LiCaCl3 (space group Cmc21, no. 36) / HSE06+D3(BJ) / calculated smallest direct gap: 7.015 eV